First-principles data

Within LDA (VWN), PbCd$_3$Se$_4$ (Pmmm) is found to have a computed band gap E$_g$ of 0.0 eV. Within LDA, hcp Ir (P63/mmc) (remark: without LO-TO splitting) is found to have an ω$_{max}$(Γ) of 210 cm⁻¹.